1. TiMo3C2N2 (P-3m1), Ge substituting for C, 1 in 8: r2SCAN (remark: doubtful: it includes the strain energy of another functional's geometry) substitution energy E_sub 3.7 eV
2. AlB2-type B2Mn (P6/mmm), nickel-on-manganese substitution (Ni(Mn)), 1 in 8: PET-OMat-S (machine-learned potential) substitution energy E_sub 1.7 eV
3. ordered In0.5Ga0.5Te (R-3m), cadmium-on-indium substitution (Cd(In)), 1 in 7: PBEsol substitution energy E_sub 0.0 eV
4. Ga2InP3 (Cm), tin-on-phosphorus substitution (Sn(P)) (next to 3 Ga and 1 In), under -3.6% of biaxial strain in the (11-20) plane ({110} on the underlying cubic axes), 1 in 12: PW91 (remark: doubtful: it includes the strain energy of another functional's geometry) substitution energy E_sub 2.0 eV
5. beta-Li3PO4 (Pmn21), Sn substituting for P, 1 in 4: PBE substitution energy E_sub 7.2 eV
6. NbO6Sr2Ti (I4/m), scandium-on-strontium substitution (Sc(Sr)), 1 in 6: SCAN (remark: doubtful: it includes the strain energy of another functional's geometry) substitution energy E_sub 1.8 eV
7. MoS4Ti (P-6m2), iron-on-molybdenum substitution (Fe(Mo)), 1 in 4: MACE-MPA-0 (machine-learned potential) (remark: doubtful: it includes the strain energy of another functional's geometry) substitution energy E_sub 2.3 eV
8. rutile-type O2Zr, hafnium-on-zirconium substitution (Hf(Zr)), 1 in 8: PBE (remark: doubtful: it includes the strain energy of another functional's geometry) substitution energy E_sub -0.2 eV
9. Mo2S2SeTe (P3m1), nitrogen-on-selenium substitution (N(Se)) (site 1 of 2), 1 in 6: PBE+rVV10L (remark: doubtful: it includes the strain energy of another functional's geometry) substitution energy E_sub 1.2 eV
10. AlInO3 (R3c), silicon-on-aluminum substitution (Si(Al)), 1 in 8: PBE (remark: doubtful: it includes the strain energy of another functional's geometry) substitution energy E_sub 2.3 eV
11. AlAsC2Ti4 (P-6m2), silicon-on-aluminum substitution (Si(Al)), 1 in 4: PET-OMAD-S (machine-learned potential) substitution energy E_sub -0.5 eV
12. CN2Ti3 (P-3m1), tin-on-titanium substitution (Sn(Ti)) (next to 3 C and 3 N), 1 in 12: PBEsol substitution energy E_sub 6.5 eV
13. ordered W0.5Mo0.5C (Pmm2), nitrogen-on-carbon substitution (N(C)) (next to 2 Mo and 4 W), 1 in 16: BLYP (remark: doubtful: it includes the strain energy of another functional's geometry) substitution energy E_sub -1.3 eV
14. Ge5Si7 (P3m1), gallium-on-silicon substitution (Ga(Si)) (site 6 of 7), 1 in 21: r2SCAN (remark: doubtful: it includes the strain energy of another functional's geometry) substitution energy E_sub 0.3 eV
15. TaNbP4 (Cm), Sn substituting for Nb, 1 in 6: PET-MAD-S 1.6+D3(BJ) (machine-learned potential) substitution energy E_sub 3.8 eV
16. FeCo3 (P4/mmm), Ru substituting for Co (next to 12 Co), 1 in 24: MACE-MPA-0 (machine-learned potential) (remark: doubtful: it relaxed to a cell whose proportions differ from the given one's by over 8%) substitution energy E_sub 0.6 eV
17. LuO4Ta (P2/c), lanthanum-on-lutetium substitution (La(Lu)), 1 in 4: PBE (remark: doubtful) substitution energy E_sub 0.6 eV
18. CdPb4SnTe6 (P-3m1), indium-on-lead substitution (In(Pb)) (site 2 of 2), 1 in 12: LDA (remark: doubtful: it includes the strain energy of another functional's geometry) substitution energy E_sub 0.3 eV
19. As2S2Sc2Zr (Pmmm), nitrogen-on-sulfur substitution (N(S)) (next to 2 Sc and 2 Zr), 1 in 8: MACE-MPA-0 (machine-learned potential) substitution energy E_sub 1.6 eV
20. GeSi2N4 (Pm), Sn substituting for Si (site 4 of 4), 1 in 8: PBEsol (remark: doubtful: it includes the strain energy of another functional's geometry) substitution energy E_sub 3.7 eV
21. ordered Ge0.25Si0.75 (P3m1), antimony-on-silicon substitution (Sb(Si)) (site 8 of 9), 1 in 27: RPBE (remark: doubtful: it includes the strain energy of another functional's geometry) substitution energy E_sub 1.0 eV
22. ordered Ge0.25Si0.75O2 (P-4), boron-on-silicon substitution (B(Si)) (site 2 of 2), 1 in 6: PET-OMat-S (machine-learned potential) substitution energy E_sub 4.0 eV
23. kesterite-type Cu2S4SnZn, gallium-on-tin substitution (Ga(Sn)), 1 in 4: PBEsol (remark: doubtful: it includes the strain energy of another functional's geometry) substitution energy E_sub -0.6 eV
24. CGe2Si3 (Cm), nitrogen-on-carbon substitution (N(C)) (site 1 of 2), 1 in 6: PBEsol substitution energy E_sub -1.4 eV
25. MoS2Se2W (P-6m2), niobium-on-molybdenum substitution (Nb(Mo)), 1 in 4: PET-OMat-S+D3(BJ) (machine-learned potential) substitution energy E_sub -0.7 eV
26. ThCr2Si2-type Ir2Si2Y, germanium-on-silicon substitution (Ge(Si)), 1 in 10: PBEsol (remark: doubtful: it includes the strain energy of another functional's geometry) substitution energy E_sub 0.8 eV
27. Ge2HfLi2Sr (P-62m), arsenic-on-germanium substitution (As(Ge)) (next to 6 Li), 1 in 12: revTPSS (remark: doubtful: it includes the strain energy of another functional's geometry) substitution energy E_sub -0.9 eV
28. Li2HfMoO6 (R3), Nb substituting for Mo, 1 in 4: optB88-vdW (remark: doubtful: it includes the strain energy of another functional's geometry) substitution energy E_sub -0.6 eV
29. Mn2O4Sr (C2/c), nickel-on-manganese substitution (Ni(Mn)) (site 1 of 2), 1 in 8: PBE substitution energy E_sub 2.3 eV
30. CSi3 (P3m1), phosphorus-on-carbon substitution (P(C)) (site 1 of 2), 1 in 8: MACE-MPA-0 (machine-learned potential) substitution energy E_sub 0.0 eV
31. ilmenite-type MgGeO3 (R-3), Ga substituting for Mg, 1 in 8: WC (remark: doubtful: it includes the strain energy of another functional's geometry) substitution energy E_sub 4.0 eV
32. In6N5P (P3m1), zinc-on-indium substitution (Zn(In)) (site 2 of 6), 1 in 24: r2SCAN (remark: doubtful) substitution energy E_sub 0.7 eV